Calculated properties

Calculations on HF adsorbate on a clean MgO(100) substrate (coverage 0.71 per nm², reacted: split into F (on Mg) and H (on O), 1 F-H bond opened) with r2SCAN+rVV10 yield a shortest F-Mg bond length between adsorbate and surface of 1.94 angstrom, a shortest H-O bond length between adsorbate and surface of 1.04 angstrom and a shortest H-bond distance r(H···F), surface O-H donor of 1.39 angstrom.